{"compound": "F⁺ fragment ion production via e⁻ + AlF(NH₂) → Al(NH₂) + F⁺ + 2e⁻ in the gas phase", "method": "ωB97M-V//ωB97X-D3(BJ)", "remark": "not checked against measurements", "thermochemical threshold energy at 0 K [eV]": 22.16}
{"compound": "gas-phase dissociative ionization e⁻ + ZnCl2(NHMe2) → ZnCl(NHMe2)⁺ + Cl + 2 e⁻", "method": "PBE0-D3(BJ)//ωB97X-D3(BJ)", "remark": "not checked against measurements", "thermochemical threshold energy at 0 K [eV]": 10.47}
{"compound": "gas-phase dissociative electron attachment e⁻ + SbEt2 → SbEt + C2H5⁻", "method": "B2GP-PLYP-D3(BJ)//ωB97X-D3(BJ)", "remark": "not checked against measurements", "thermochemical threshold energy at 0 K [eV]": 2.40}
{"compound": "reaction H₂O₂(g) + e⁻ → HO₂⁺(g) + H(g) + 2e⁻", "system": "parent molecule: hydrogen peroxide", "method": "PBE0-D3(BJ)//ωB97X-D3(BJ)", "thermochemical threshold energy at 0 K [eV]": 14.57}
{"compound": "gas-phase dissociative electron attachment e⁻ + WO2H(OiPr) → W(O)H(OiPr)⁻ + O", "method": "r2SCAN-D4//ωB97X-D3(BJ)", "remark": "not checked against measurements", "thermochemical threshold energy at 0 K [eV]": 6.68}
{"compound": "H atom elimination from NiH₂ upon gas-phase electron capture to leave the NiH⁻ anion", "method": "r2SCAN-D4//ωB97X-D3(BJ)", "remark": "not checked against measurements; a ground state's spin is unsure", "thermochemical threshold energy at 0 K [eV]": 1.61}
{"compound": "gas-phase dissociative ionization e⁻ + GaMe(OtBu) → Ga(OtBu)⁺ + CH3 + 2 e⁻", "method": "r2SCAN-D4//ωB97X-D3(BJ)", "remark": "not checked against measurements", "thermochemical threshold energy at 0 K [eV]": 9.44}
{"compound": "the gas-phase dissociative ionization e⁻ + C2F5 → C2F4⁺ + F + 2 e⁻", "system": "parent molecule: pentafluoroethyl radical", "method": "B2GP-PLYP-D3(BJ)//ωB97X-D3(BJ)", "remark": "not checked against measurements", "thermochemical threshold energy at 0 K [eV]": 12.97}
{"compound": "F⁺ fragment ion production via e⁻ + SOF₂ → SOF + F⁺ + 2e⁻ in the gas phase", "method": "ωB97M-V//ωB97X-D3(BJ)", "remark": "not checked against measurements", "thermochemical threshold energy at 0 K [eV]": 21.44}
{"compound": "gas-phase dissociative electron attachment e⁻ + Ir(acac)(C2H4) → Ir(acac)⁻ + C2H4", "system": "acac: acetylacetonato", "method": "ωB97M-V//ωB97X-D3(BJ)", "remark": "not checked against measurements; a ground state's spin is unsure", "thermochemical threshold energy at 0 K [eV]": 1.74}
{"compound": "F⁺ fragment ion production via e⁻ + FeF(CO)₃ → Fe(CO)₃ + F⁺ + 2e⁻ in the gas phase", "method": "PBE0-D3(BJ)//ωB97X-D3(BJ)", "remark": "not checked against measurements; a ground state's spin is unsure", "thermochemical threshold energy at 0 K [eV]": 21.77}
{"compound": "Cl atom elimination from NiCl₂(NH₃) upon gas-phase electron capture to leave the NiCl(NH₃)⁻ anion", "method": "PBE0-D3(BJ)//ωB97X-D3(BJ)", "remark": "not checked against measurements; a ground state's spin is unsure", "thermochemical threshold energy at 0 K [eV]": 2.94}
{"compound": "gas-phase dissociative ionization e⁻ + SiH3(iBu) → SiH3 + iBu⁺ (rearranged) + 2 e⁻", "method": "ωB97M-V//ωB97X-D3(BJ)", "remark": "not checked against measurements", "thermochemical threshold energy at 0 K [eV]": 10.01}
{"compound": "gas-phase dissociative electron attachment e⁻ + SiBr(NMe2)3 → Si(NMe2)3 + Br⁻", "method": "PBE0-D3(BJ)//ωB97X-D3(BJ)", "remark": "not checked against measurements", "thermochemical threshold energy at 0 K [eV]": 1.04}
{"compound": "the gas-phase dissociative electron attachment e⁻ + TiOBr → TiBr⁻ + O", "method": "B2GP-PLYP-D3(BJ)//ωB97X-D3(BJ)", "remark": "not checked against measurements", "thermochemical threshold energy at 0 K [eV]": 6.00}
{"compound": "gas-phase dissociative electron attachment e⁻ + Ir(Me-amd)(C2H4) → Ir(Me-amd)⁻ (rearranged) + C2H4", "system": "Me-amd: N,N'-dimethylacetamidinato", "method": "ωB97M-V//ωB97X-D3(BJ)", "remark": "not checked against measurements; includes a large, rough spin-orbit shift", "thermochemical threshold energy at 0 K [eV]": 1.73}
{"compound": "gas-phase dissociative electron attachment e⁻ + GaCl2(OMe) → GaCl2⁻ + OCH3", "method": "CCSD(T)//ωB97X-D3(BJ)", "remark": "not checked against measurements", "thermochemical threshold energy at 0 K [eV]": 0.71}
{"compound": "the gas-phase dissociative ionization e⁻ + SiMe3(O2CH) → SiMe2(O2CH) + CH3⁺ + 2 e⁻", "method": "CCSD(T)//ωB97X-D3(BJ)", "remark": "not checked against measurements", "thermochemical threshold energy at 0 K [eV]": 13.75}
{"compound": "gas-phase dissociative electron attachment e⁻ + B(OEt)2 → B(OEt)⁻ (as loosely held pieces) + OEt", "method": "B2GP-PLYP-D3(BJ)//ωB97X-D3(BJ)", "remark": "not checked against measurements; a structure keeps a stray imaginary mode", "thermochemical threshold energy at 0 K [eV]": 2.76}
{"compound": "the gas-phase ion-pair formation e⁻ + Si(NMe2)2(OEt) → Si(NMe2)(OEt)⁺ + NMe2⁻ + e⁻", "method": "B2GP-PLYP-D3(BJ)//ωB97X-D3(BJ)", "remark": "not checked against measurements", "thermochemical threshold energy at 0 K [eV]": 9.26}
{"compound": "gas-phase dissociative electron attachment e⁻ + ZrCpMe3 → ZrMe3⁻ + Cp", "method": "PBE0-D3(BJ)//ωB97X-D3(BJ)", "remark": "not checked against measurements", "thermochemical threshold energy at 0 K [eV]": 3.96}
{"compound": "reaction AlBr₂(g) + e⁻ → AlBr⁺(g) + Br(g) + 2e⁻", "method": "CCSD(T)//ωB97X-D3(BJ)", "remark": "not checked against measurements", "thermochemical threshold energy at 0 K [eV]": 11.36}
{"compound": "Cl atom elimination from MoHCl₂ upon gas-phase electron capture to leave the MoHCl⁻ anion", "method": "B2GP-PLYP-D3(BJ)//ωB97X-D3(BJ)", "remark": "not checked against measurements", "thermochemical threshold energy at 0 K [eV]": 2.23}
{"compound": "ion-pair production in the gas phase (e + TiF₂(NH₃) → TiF(NH₃)⁺ + F⁻ + e)", "method": "B2GP-PLYP-D3(BJ)//ωB97X-D3(BJ)", "remark": "not checked against measurements", "thermochemical threshold energy at 0 K [eV]": 9.07}